Calculated properties

With PBEsol, we obtain for tetragonal Ta$_{2}$Rh (I4/mcm) a volume of 16.7 Å³ per atom. With PET-OMAD-S (machine-learned potential), we obtain for cubic SrIn$_{5}$ (F-43m) a lowest optical phonon at the zone centre (negative if imaginary) of 14.19 cm⁻¹. Calculations on Au4Te2SeS (Cm) with HSE06 (remark: doubtful: it relaxed to a cell whose proportions differ from the given one's by over 8%) yield a volume of 26.2 Å³ per atom. Calculations on Cd2MnSe3 (P63mc) with r2SCAN (remark: not the ground state) yield a formation energy of -0.81 eV per atom. Calculations on tetragonal Sc$_{4}$PS$_{4}$ (I4/m) with TM yield a density of states within about 0.2 eV of the Fermi level of 0.268 states/eV per atom. With HSE06, we obtain for TlCdRhF6 (P312) a computed smallest direct gap of 4.354 eV. With PBEsol, we obtain for tetragonal Si$_{2}$ClF$_{5}$ (I4mm) (remark: doubtful) a lowest optical phonon at the zone centre (negative if imaginary) of -62.00 cm⁻¹. Calculations on trigonal HgCdSTe (P3m1) with PET-OMAD-S (machine-learned potential) yield a formation energy of -0.31 eV per atom. With HSE12s, we obtain for tetragonal FeCd$_{2}$Ag (P4/mmm) (+3% biaxial strain in the (001) plane) a density of states within about 0.2 eV of the Fermi level of 0.303 states/eV per atom, a spin polarisation near the Fermi level of -31.96 % and a largest spin moment on one atom of 3.618 μB. With PBEsol, we obtain for SbNbO4 (Cmc21) (+1.6% biaxial strain in the (001) plane, other dimensions held) a lowest optical phonon at the zone centre (negative if imaginary) of 43.83 cm⁻¹. With MACE-MPA-0 (machine-learned potential), we obtain for trigonal Cd$_{2}$Sn$_{4}$Se$_{5}$Te (P3m1) a formation energy of -0.43 eV per atom. Calculations on triclinic Mo$_{8}$CrW (P-1) with BEEF-vdW yield a volume of 15.5 Å³ per atom.